Compound; System; Method; Net Bader charge on the adsorbate [e]; Work function change on adsorption [eV]; Highest harmonic wavenumber of the adsorbate [cm-1]
SiCl4 on IrSi(011) (axes b < a < c), Si termination, precovered with 5.1 F per nm²; supercell area of 1.57 nm²; rev-vdW-DF2; 0.07; -0.35; 603